Formula; Case; Method; Remark; Activation barrier (from the adsorbed state) [eV]; Transition-state energy (relative to the separated reactants) [eV]; Reverse barrier (from the adsorbed products) [eV]
α-cristobalite SiO2(101) with 4.9 single silanols per nm²; "reaction O-AlH2(NMe3)* + H2O → O-AlH(OH)(NMe3)* + H2 (co-reactant's ligand exchange; following O-H* + AlH3(NMe3) → O-AlH2(NMe3)* + H2; the grafted Al is bonded to one O of the surface), 1.63 nm² cell"; RPBE//r²SCAN+rVV10; "r2SCAN+rVV10 missed its lab check on barriers; a higher saddle may lie on the way"; 0.72; 0.32; 1.48